Calculated properties

Crystal & Space group & Case & Functional & Result \\
\hline
Si$_2$Al & P4/mmm & at the lattice parameters of Ga$_2$Al & DFT-PBEsol & ρ$_{0λ}$ along c 4.697 10⁻¹⁶ Ω m² \\
Mg$_3$Ti$_2$Ru & P4/mmm & at the lattice parameters of Mg$_3$Sc$_2$Ru & DFT (r2SCAN) & ρ$_{0λ}$ along c 26.49 10⁻¹⁶ Ω m² \\
NbTiB4 & P6/mmm & on the lattice of ZrTiB4 & r2SCAN+rVV10 & ρ$_{0λ}$ along c 9.631 10⁻¹⁶ Ω m² \\
SrAg2Au2 & I4/mmm & - & DFT (r2SCAN) & ρ$_{0λ}$ along c 9.887 10⁻¹⁶ Ω m² \\
Rh$_2$Sb & P6$_3$/mmc & - & DFT (r2SCAN) & ρ$_{0λ}$ along c 14.71 10⁻¹⁶ Ω m² \\
NbWC & P4/nmm & - & DFT (r2SCAN) & ρ$_{0λ}$ along c 7.579 10⁻¹⁶ Ω m² \\
Sr2PtZn3 & R-3m & - & DFT (r2SCAN) & ρ$_{0λ}$ along c 13.49 10⁻¹⁶ Ω m² \\
LaAgSb & I41md & - & DFT (r2SCAN) & ρ$_{0λ}$ along c 44.56 10⁻¹⁶ Ω m² \\
ZnCu5 & P4/mmm & - & DFT-PBEsol & ρ$_{0λ}$ along c 8.236 10⁻¹⁶ Ω m² \\
Ti$_2$Ru$_3$Ni & R$\bar{3}$m & - & DFT (r2SCAN) & ρ$_{0λ}$ along c 10.90 10⁻¹⁶ Ω m² \\
LaMgZn$_2$Al$_2$ & P$\bar{3}$m1 & - & DFT (r2SCAN) & ρ$_{0λ}$ along c 15.59 10⁻¹⁶ Ω m² \\
SrRh$_2$Ge$_2$ & I4/mmm & - & DFT-PBEsol & ρ$_{0λ}$ along c 15.34 10⁻¹⁶ Ω m² \\
Ti$_4$Rh & R$\bar{3}$m & - & DFT-PBEsol & ρ$_{0λ}$ along c 14.70 10⁻¹⁶ Ω m²; Poisson's ratio (Voigt–Reuss–Hill average) 0.296; longitudinal wave speed c$_L$ in a polycrystal 6.162 km/s; transverse sound velocity v$_t$ of the polycrystalline aggregate 3.315 km/s; θ$_D$ from elastic constants 442.6 K \\
SrLa$_2$AlC & P4/mmm & at the lattice parameters of SrLa$_2$AlO & DFT-PBEsol & ρ$_{0λ}$ along c 16.51 10⁻¹⁶ Ω m² \\
LaCu$_2$B$_2$C & I4/mmm & - & DFT (r2SCAN) & ρ$_{0λ}$ along c 16.75 10⁻¹⁶ Ω m² \\
LaPtAl$_3$ & I4mm & at the lattice parameters of SrPtAl$_3$ & DFT (r2SCAN) & ρ$_{0λ}$ along c 17.08 10⁻¹⁶ Ω m² \\
TaPdGe & P$\bar{6}$m2 & - & DFT (r2SCAN) & ρ$_{0λ}$ along c 10.12 10⁻¹⁶ Ω m² \\
Zr$_4$CN & I$\bar{4}$m2 & at the lattice parameters of Ti$_4$CN & DFT (r2SCAN) & ρ$_{0λ}$ along c 15.14 10⁻¹⁶ Ω m² \\
AlB2-type ScB$_2$ & - & - & r2SCAN+D3(BJ)-ATM & ρ$_{0λ}$ along c 12.13 10⁻¹⁶ Ω m² \\
BaRuTe & P$\bar{6}$m2 & - & N12 & ρ$_{0λ}$ along c 202.4 10⁻¹⁶ Ω m² \\
NbS & P6$_3$/mmc & initial structure: wurtzite & DFT (r2SCAN) & ρ$_{0λ}$ along c 5.455 10⁻¹⁶ Ω m²; total energy with respect to the NiAs structure type 472.2 meV atom⁻¹ \\
Hf$_4$AgZn & P4/mmm & - & DFT (r2SCAN) & ρ$_{0λ}$ along c 29.17 10⁻¹⁶ Ω m² \\
InAl5 & P4/mmm & - & DFT-PBEsol & ρ$_{0λ}$ along c 6.182 10⁻¹⁶ Ω m² \\
Ti$_4$CN & I$\bar{4}$m2 & - & DFT (r2SCAN) & ρ$_{0λ}$ along c 15.97 10⁻¹⁶ Ω m² \\